First-principles data

According to r²SCAN, Pb$_3$CdZr$_5$ (space group P6$_3$/mcm) has a density of states within about 0.4 eV of the Fermi level of 0.726 states/eV per atom. According to r²SCAN, Ni$_3$CoCa$_8$ (space group Pm) has a density of states within about 0.4 eV of the Fermi level of 0.767 states/eV per atom, a spin polarisation near the Fermi level of -6.19 % and a largest spin moment on one atom of 1.646 μB. According to LDA, ZrSeTe (space group P2/m) has a density of states within about 0.4 eV of the Fermi level of 0.243 states/eV per atom. According to HSE06+D3(BJ), SnNbTi$_2$S$_8$ (space group P2/m) has a density of states within about 0.4 eV of the Fermi level of 0.223 states/eV per atom. At the GGA-PBEsol level, PdCu6Al7 (space group P2/m) shows a density of states within about 0.4 eV of the Fermi level of 0.233 states/eV per atom. According to MVS, Cr$_5$Ge$_3$C (space group P6$_3$/mcm) (-3.6% uniaxial strain along [0001]) has a density of states within about 0.4 eV of the Fermi level of 0.730 states/eV per atom, a spin polarisation near the Fermi level of 40.57 % and a largest spin moment on one atom of 2.265 μB. According to r²SCAN, Mn2PdFe9 (space group P4/mmm) has a density of states within about 0.4 eV of the Fermi level of 0.886 states/eV per atom, a spin polarisation near the Fermi level of 1.56 % and a largest spin moment on one atom of 2.746 μB. According to LAK, Pu2C3-type Y$_2$C$_3$ (+2.4% uniaxial strain along [001]) has a density of states within about 0.4 eV of the Fermi level of 0.324 states/eV per atom.